near-interface oxygen vacancy in a-Al2O3/a-InGa3Zn2O8, 1.2 Å from interface 1 in a-Al2O3, coordinated by 2 Al and 1 Ga; r2SCAN (remark: one site in one model; one charge is only metastable; a nearby site is lower; a lower state of another sort isn't counted; includes a wider rearrangement of the stack; not converged with the cell's size; a lower structure may be missing; the same calculation in HSE06 missed its lab check); transition level above valence band of amorphous InGa3Zn2O8 (+2/+1) 2.53 eV; transition level above valence band of amorphous InGa3Zn2O8 (+2/0) 2.17 eV
an O vacancy with added 2 H near the interface of amorphous HfO2 on amorphous InGa3Zn2O8, 0.1 Å into the amorphous HfO2 from interface 2; r2SCAN (remark: one site in one model; a metastable level in HSE06; the glass itself may hold the carrier; the passivant doesn't stay bonded at the defect; includes a wider rearrangement of the stack; the same calculation in HSE06 missed its lab check); transition level above valence band of amorphous InGa3Zn2O8 (+3/+2) 0.58 eV